| compound | space group | theory | result |
|---|---|---|---|
| PbBrCl3 | P2_1/m | hybrid DFT (HSE06) | computed VBM–CBM gap 2.98 eV |
| InMgLi | Pnma | DFT (r2SCAN) | smallest principal plasma frequency 2.64 eV; plasma frequency maximized over polarization directions 4.70 eV; rms Fermi velocity 8.14 10⁵ m/s; resistivity × mean free path (ρλ) 25.2 10⁻¹⁶ Ω m²; ρ × λ (best axis) 19.2 10⁻¹⁶ Ω m²; worst-axis ρλ product 53.0 10⁻¹⁶ Ω m² |
| Li6Rh7Al16 | Fm-3m | DFT (r2SCAN) | net magnetization 0.00 μ_B/atom |
| 1T-Sc2CCl2 | P-3m1 | G0W0 from r²SCAN | computed minimum direct band gap (G0W0+SOC) 2.23 eV; computed difference between the direct and fundamental band gaps (G0W0+SOC) 0.28 eV |